Calculated properties

Compound  Case  Method  Remark  a$_{iso}$(⁹¹Zr) [MHz]
monoclinic ZrO$_2$  complex of chlorine substituting for oxygen and gallium substituting for zirconium, charge -1, spin 1/2, on the O site with 3 Zr at a mean 2.09 Å, about C1 symmetry, nucleus: Zr with 7 O at 2.05 to 2.30 Å, 3.29 Å from the atom with the most spin  r2SCAN on HSE06 geometries  hardly checked against measurements for such a metal; this charge is never the stable one; much of the isotropic part may be the PAW potential's error; the isotropic part is numerically unsure by about 3 MHz; the orbital term is left out, and may be large; the isotropic part lacks core polarization; in a test radical the isotropic part was over 25% off the all-electron value  8.77